r²SCAN ΔSCF on r²SCAN+rVV10 geometries run on hydroxylated m-HfO2(001) slab with 7.6 bridge-bonded OH per nm² of surface, surface Hf atom (bonded to 6 O, and to Cl of the adsorbate; 1.1 Å below the adsorbate-free surface's top heavy atom) beside the adsorbed product of the step O-H* + AlMe2Cl → O-AlMeCl* + CH4, at a coverage of 0.95/nm² (remark: its lab check passed, but had no case like this; its calibration, in a metal, may not carry over; the product may have lower forms; less sure for a transition metal in a compound) finished: E_B(Hf 4f7/2) (adsorbate-free surface E_vac = 0, calibrated to one experimental line) = 21.43 eV